DFT results

[HSE] Cs2AuCuTeSe in No. 12, 2 + 2 superlattice: volume = 42.2 Å³ per atom
[PET-OMat-S (machine-learned potential)] NbMoW6 in No. 47, 1 + 1 superlattice: volume = 16.3 Å³ per atom